First-principles data

When orthorhombic MgCa₃Te₄ (241) (space group Cmmm) (terminated by CaMgTe2 (out of MgCa3Te4) over MgCa3Te4, from the bulk band edges) is calculated with r2SCAN+rVV10, the E_vac − E_CBM is 3.00 eV.